Computed values

rutile TiO2 with 1 In for Ti and 1 V for Ti in 16 formula units, lowest arrangement found, stress-free, space group Cm, the ideal rutile cell's axes a ≤ b, single domain at 0 K and fixed strain / r2SCAN+rVV10 with PBEsol's Born charges and ε∞ (remark: this method missed its lab check; the cell is polar, so this may be a frozen ferroelectric's response; undoped rutile TiO2 comes out much too soft) / lowest principal static k-value 145 / intermediate principal value of the static permittivity tensor 154 / highest principal value of the static permittivity tensor 250
perovskite BaTiO3:Al,Nb (1 Al_Ti + 1 Nb_Ti per 8 f.u.), minimum-energy arrangement among those tried, cell and ions relaxed to zero stress, Cm, pseudocubic directions a ≤ b ≤ c, single-domain state, fixed cell, 0 K / PBEsol (remark: the same calculation in r2SCAN+rVV10 missed its lab check; the cell is polar, so this may be a frozen ferroelectric's response) / lowest principal static k-value 44.8 / intermediate principal value of the static permittivity tensor 80.9 / highest principal value of the static permittivity tensor 89.6
perovskite BaZrO3:Y,F (1 Y_Zr + 1 F_O per 8 f.u.), minimum-energy arrangement among those tried, cell and ions relaxed to zero stress, Cm, pseudocubic directions a ≤ b ≤ c, single-domain state, fixed cell, 0 K / LDA (remark: the same calculation in r2SCAN+rVV10 missed its lab check; the cell is polar, so this may be a frozen ferroelectric's response) / lowest principal static k-value 36.8 / intermediate principal value of the static permittivity tensor 46.2 / highest principal value of the static permittivity tensor 46.9